We ran LDA on SrPbCl₄ [No. 123] (remark: without LO-TO splitting) and found that its maximum zone-center phonon frequency (no LO-TO splitting) is 217 cm-1. We ran r2SCAN+D3(BJ)-ATM on Ca₂CdSeO₆ [No. 148] (remark: without LO-TO splitting) and found that its maximum zone-center phonon frequency (no LO-TO splitting) is 720 cm-1. We ran GGA-PBEsol on Zr₂Mo₃Al [No. 166] (remark: without LO-TO splitting) and found that its maximum zone-center phonon frequency (no LO-TO splitting) is 418 cm-1. When CaZrP2O8 [P-3m1] is calculated with LDA (remark: without LO-TO splitting), the maximum zone-center phonon frequency (no LO-TO splitting) is 1212 cm-1.